Computed values

monoclinic HfO2 (P21/c), Zr on Hf's site next to interstitial H, net spin 1 μB at charge 0 and 0 μB at charge -1, in a metastable form at charge -1 / HSE06 + one-dimensional multiphonon theory (remark: one charge is never the lowest (negative U); a lower electronic state was found; near or past the s-wave limit, so it only shows fast capture; such values missed their lab check badly, and real capture can be far faster) / direct MPE electron capture cross section at 300 K (initial charge 0) 1.7e-15 cm² / direct MPE electron capture cross section at 150 K (initial charge 0) 6.9e-16 cm² / direct MPE electron capture cross section at 450 K (initial charge 0) 2.9e-15 cm² / C<sub>n</sub> (300 K, direct multiphonon capture, defect charge q = 0 before capture) 1.6e-08 cm³/s / E<sub>a</sub> of the electron capture cross section around 300 K, defect initially in charge state 0 0.04 eV